Simulation summary

Task: estimate the r2SCAN result for Ag2AlSn3Ge3 [Cmcm, #63] (no spin).
Answer: density 6.05 g/cc, atomization energy per atom 3.39 eV/atom and D(EF) 0.117 per eV per atom

Task: estimate the the learned potential PET-MAD, at its own relaxed structure and not DFT's result for Cu2HfS3 [Cmc21, #36].
Answer: mean atomic volume of the MLFF-optimized structure 17.87 Å³/atom, formation energy from a machine learning potential at its own optimized geometries -1.018 eV/atom and formation energy with respect to competing phases, with relaxations and energies from the same ML interatomic potential 16 meV/atom

Q: What does r2SCAN give for CsTe3I [P2]?
A: The average volume per atom is 48.1 Å³/atom.

Task: estimate the r2SCAN result for HB3O5 [P21, #4].
Answer: E_form -2.26 eV/atom

Q: What does r2SCAN give for AgHf2O3(BO3) [P21/c, #14]?
A: The density is 8.38 g/cc, the decomposition energy ΔEd (compound minus competing phases) is 47 meV/atom and the atomization energy per atom is 6.79 eV/atom.

Q: What does r2SCAN give for Sr3SnO4 [Cm, #8]?
A: The average volume per atom is 17.2 Å³/atom.

Q: What does r2SCAN+rVV10 give for Zr(CO3)2 (zirconium(IV) carbonate) [Pa-3, #205]?
A: The E_form is -2.17 eV/atom.

Task: estimate the r2SCAN+rVV10 result for Hg3O2(BF4)I2 [P21/c].
Answer: net magnetization per magnetic atom after relaxation of the spin directions 0.00 μB